DFT results

monoclinic-phase HfO2(-111) without adsorbates, one impact of a neutral 25 eV F atom, incidence along the surface normal, lateral distance 0.80 Å to the O atom 1.2 Å below the top and 1.59 Å to the Hf atom 1.2 Å below the top, slab temperature 0 K by r2SCAN molecular dynamics (remark: not checked against measurements; one trajectory, not a mean) -> relaxed depth of the remaining F relative to the host's highest atom, positive below 2.5 Å, number of the slab's bonds left broken between the atoms that remain, after relaxing 3, number of new bonds in the slab between the atoms that remain, after relaxing 2